First-principles data

Calculations on W_Hf near the interface of monolayer WS2 capped with amorphous HfO2 (a-HfO2 side, 2.2 Å from interface 1, site with 7 O nearest neighbors) with HSE06+D3(BJ) (remark: one site in one model; one charge is only metastable; the defect moves or rebonds away from this site; this method missed its lab check; includes rebonding) yield a vertical level for charge -2 → -1 above the VBM of monolayer WS2 of 2.17 eV, an E_rel (q: -2 → -1, after the vertical transition) of 0.69 eV and a ΔQ = (Σ mi ΔR_i²)^½ between charge states -1 and -2 of 4.8 amu^½ Å.